First-principles data

- rock salt AlN with Ga on 16.7% of the cation sites and Lu on 16.7% of the cation sites, stress-free, one quasi-random Al32Ga8Lu8N48 cell: r2SCAN+rVV10 (remark: this method missed its lab check) total energy relative to the wurtzite structure 362.3 meV per formula unit
- rock salt GaN with Zn on 6.25% of the cation sites and W on 2.08% of the cation sites, stress-free, one quasi-random Ga44Zn3WN48 cell: r2SCAN (remark: the same calculation in r2SCAN+rVV10 missed its lab check) total energy relative to the wurtzite structure 873.4 meV per formula unit
- layered hexagonal phase of ZnS with a cadmium cation fraction of 8.33%, constrained to stay flat, zero stress, one Zn₄₄Cd₄S₄₈ special quasirandom structure (SQS): LDA (remark: not checked against measurements) total energy relative to the wurtzite structure 346.6 meV per formula unit
- layered hexagonal phase of Zn₀.₆₇Mg₀.₃₃O with a calcium cation fraction of 8.33%, constrained to stay flat, zero stress, one Zn₂₈Mg₁₆Ca₄O₄₈ special quasirandom structure (SQS): r2SCAN+rVV10 (remark: not checked against measurements) total energy relative to the wurtzite structure 30.3 meV per formula unit
- rock salt-type GaN:Zn,Sn (25% Zn, 25% Sn, relative to all cations), zero stress, one Ga₂₄Zn₁₂Sn₁₂N₄₈ special quasirandom structure (SQS): PBEsol (remark: the same calculation in r2SCAN+rVV10 missed its lab check) total energy relative to the wurtzite structure 575.3 meV per formula unit
- Se-doped layered hexagonal Zn₀.₆₇Mg₀.₃₃O, held flat, with Se on 2.08% of anion sites, zero stress, one Zn₃₂Mg₁₆O₄₇Se special quasirandom structure (SQS): LDA (remark: not checked against measurements) total energy relative to the wurtzite structure 71.6 meV per formula unit
- layered hexagonal (held flat) ZnS with Mg on 50% of the cation sites, stress-free, one quasi-random Zn24Mg24S48 cell: HSE06 on r2SCAN+rVV10 geometries (remark: not checked against measurements) total energy relative to the wurtzite structure 205.1 meV per formula unit
- layered hexagonal (held flat) AlN with Sr on 4.17% of the cation sites and Ge on 4.17% of the cation sites, stress-free, one quasi-random Al44Sr2Ge2N48 cell: PBEsol (remark: not checked against measurements) total energy relative to the wurtzite structure 239.2 meV per formula unit